the gas-phase dissociation Zr(NEtMe)3⁻ → Zr(NEtMe)2 + NEtMe⁻ / ωB97M-V//ωB97X-D3(BJ) (remark: not checked against measurements; a ground state's spin is unsure; spin-contaminated; more diffuse functions might bind the anion more) / ΔE of dissociation at 0 K 3.33 eV
dissociation of gas-phase IrClBr3⁺ into IrClBr2⁺ and Br / ωB97M-V//ωB97X-D3(BJ) (remark: not checked against measurements; a ground state's spin is unsure) / ΔE of dissociation at 0 K 2.03 eV
gas-phase dissociation SiMe(NCO)⁺ → Si(NCO) + CH3⁺ / ωB97M-V//ωB97X-D3(BJ) (remark: not checked against measurements) / ΔE of dissociation at 0 K 4.62 eV
the gas-phase dissociation AsCl3⁺ → AsCl2 + Cl⁺ / ωB97M-V//ωB97X-D3(BJ) (remark: not checked against measurements) / ΔE of dissociation at 0 K 5.77 eV
gas-phase dissociation TiCp2Me⁺ → TiCp2⁺ + CH3 / ωB97M-V//ωB97X-D3(BJ) (remark: not checked against measurements) / ΔE of dissociation at 0 K 1.54 eV
loss of O⁻ from gaseous SO(OH)⁻ to give S(OH) / ωB97M-V//ωB97X-D3(BJ) (remark: not checked against measurements) / ΔE of dissociation at 0 K 4.50 eV
the gas-phase dissociation P(O)H⁺ → PH⁺ + O / ωB97M-V//ωB97X-D3(BJ) (remark: not checked against measurements) / ΔE of dissociation at 0 K 5.60 eV
the gas-phase dissociation RhCl4⁻ → RhCl3 + Cl⁻ / ωB97M-V//ωB97X-D3(BJ) (remark: not checked against measurements; a ground state's spin is unsure) / ΔE of dissociation at 0 K 3.08 eV
the gas-phase dissociation AlCl(NiPr2)⁻ → AlCl + NiPr2⁻ / ωB97M-V//ωB97X-D3(BJ) (remark: not checked against measurements) / ΔE of dissociation at 0 K 2.74 eV
the gas-phase dissociation SnF2Br⁺ → SnF2 + Br⁺ / ωB97M-V//ωB97X-D3(BJ) (remark: not checked against measurements) / ΔE of dissociation at 0 K 3.41 eV
gas-phase dissociation AlH2(nPr)⁺ → AlH2⁺ + nPr / ωB97M-V//ωB97X-D3(BJ) (remark: not checked against measurements) / ΔE of dissociation at 0 K 1.60 eV
gas-phase fragmentation of the rearranged BaI2⁺ cation to BaI⁺ and atomic iodine / ωB97M-V//ωB97X-D3(BJ) (remark: not checked against measurements) / ΔE of dissociation at 0 K 0.94 eV
gas-phase dissociation GaCl2(SMe)⁺ → GaCl2⁺ + SMe / ωB97M-V//ωB97X-D3(BJ) (remark: not checked against measurements) / ΔE of dissociation at 0 K 1.98 eV
the gas-phase dissociation CH2FCHF⁻ (in loosely held pieces) → C2H3F + F⁻, parent molecule: 1,2-difluoroethyl radical / ωB97M-V//ωB97X-D3(BJ) (remark: not checked against measurements) / ΔE of dissociation at 0 K 0.74 eV
gas-phase dissociation GaH2Me⁺ → GaH2⁺ + CH3 / ωB97M-V//ωB97X-D3(BJ) (remark: not checked against measurements) / ΔE of dissociation at 0 K 0.86 eV
the gas-phase dissociation SeOF⁺ → SeF + O⁺ / ωB97M-V//ωB97X-D3(BJ) (remark: not checked against measurements) / ΔE of dissociation at 0 K 8.16 eV
gas-phase dissociation GeEt3⁺ → GeEt2 + C2H5⁺ / ωB97M-V//ωB97X-D3(BJ) (remark: not checked against measurements) / ΔE of dissociation at 0 K 3.85 eV
removal of one neutral NCO fragment from the free Hf(NCO)3⁻ ion to leave Hf(NCO)2⁻ / ωB97M-V//ωB97X-D3(BJ) (remark: not checked against measurements) / ΔE of dissociation at 0 K 5.39 eV
the gas-phase dissociation Sc(SiH3)Cl2⁻ → ScCl2 + SiH3⁻ / ωB97M-V//ωB97X-D3(BJ) (remark: not checked against measurements; unsure, as CCSD(T) disagrees) / ΔE of dissociation at 0 K 2.89 eV
gas-phase dissociation HfI(NMe2)3⁻ → HfI(NMe2)2⁻ + NMe2 / ωB97M-V//ωB97X-D3(BJ) (remark: not checked against measurements; the ion is at best metastable; a dipole-bound anion wouldn't show in this basis) / ΔE of dissociation at 0 K 3.55 eV
the gas-phase dissociation SiHBr⁺ → SiH⁺ + Br / ωB97M-V//ωB97X-D3(BJ) (remark: not checked against measurements) / ΔE of dissociation at 0 K 2.47 eV
Si2H5Cl⁻(g) → SiH3SiHCl⁻(g) + H(g), parent molecule: chlorodisilane / ωB97M-V//ωB97X-D3(BJ) (remark: not checked against measurements) / ΔE of dissociation at 0 K 1.69 eV
gas-phase dissociation Ti(C5Me5)(OMe)⁺ → Ti(OMe)⁺ + C5Me5 / ωB97M-V//ωB97X-D3(BJ) (remark: not checked against measurements) / ΔE of dissociation at 0 K 4.88 eV
gas-phase dissociation SnEt2⁺ → SnEt⁺ + C2H5 / ωB97M-V//ωB97X-D3(BJ) (remark: not checked against measurements) / ΔE of dissociation at 0 K 1.43 eV
the gas-phase dissociation OsOCl⁻ → OsCl⁻ + O / ωB97M-V//ωB97X-D3(BJ) (remark: not checked against measurements; spin-contaminated) / ΔE of dissociation at 0 K 6.40 eV
CoI2⁻(g) → CoI⁻(g) + I(g) / ωB97M-V//ωB97X-D3(BJ) (remark: not checked against measurements; a ground state's spin is unsure) / ΔE of dissociation at 0 K 4.22 eV
the gas-phase dissociation OsOF2⁺ → OsF2⁺ + O / ωB97M-V//ωB97X-D3(BJ) (remark: not checked against measurements) / ΔE of dissociation at 0 K 5.53 eV
gas-phase dissociation hfac⁺ (rearranged) → CF3CCHC(O)CF3 + O⁺, parent molecule: the neutral radical of the hexafluoroacetylacetonato ligand / ωB97M-V//ωB97X-D3(BJ) (remark: not checked against measurements; the ion is at best metastable) / ΔE of dissociation at 0 K 9.24 eV
gas-phase dissociation ScCl3(NCMe)⁻ → ScCl2(NCMe)⁻ (rearranged) + Cl, NCMe: acetonitrile / ωB97M-V//ωB97X-D3(BJ) (remark: not checked against measurements) / ΔE of dissociation at 0 K 2.85 eV
gas-phase dissociation InMe3(PMe3)⁻ (in loosely held pieces) → InMe2(PMe3) + CH3⁻ / ωB97M-V//ωB97X-D3(BJ) (remark: not checked against measurements; the ion is at best metastable; a dipole-bound anion wouldn't show in this basis) / ΔE of dissociation at 0 K 2.53 eV
gas-phase dissociation InMe2(NMe2)⁻ → InMe2⁻ + NMe2 / ωB97M-V//ωB97X-D3(BJ) (remark: not checked against measurements) / ΔE of dissociation at 0 K 1.76 eV
the gas-phase dissociation GeOI⁻ → GeO⁻ + I / ωB97M-V//ωB97X-D3(BJ) (remark: not checked against measurements) / ΔE of dissociation at 0 K 3.59 eV